Calculated properties

crystal, theory, result
"Sb substituting for Ge in the amorphous Ti0.50(Si,Ge)0.50 contact film on Si0.5Ge0.5 (site 4 with 1 Ti, 3 Ge and 1 Si neighbors, wide sample 8)", r2SCAN, "volume added by the dopant 8.77 Å³; energy left once the dopant is taken out 0.00027 eV; volume change left once the dopant is taken out, in size 0.00099 Å³"
Σ3(112) grain boundary in Mo with O at interstitial site 2, PET-MAD (a learned potential), segregation energy per defect -2.18 eV; boundary energy -2.27 J/m²; excess volume 0.492 Å
O2 on a Rh monolayer on Pt(111) with 3/8 ML of preadsorbed O away from the pair, the mean of r2SCAN and BEEF-vdW, O2 dissociation barrier 0.00 eV; O2 dissociative adsorption energy -3.35 eV; work function before O2 arrives 6.03 eV
"Ga migration along Si⁴⁺-O-Si⁴⁺ in amorphous SiO2 containing an oxygen vacancy (across site 47, Si-O-Si angle 167°)", "HSE06 (CP2K, on relaxed structures)", formation energy relative to the atom in crystalline Si 3.12 eV; energy change in the hop -0.473 eV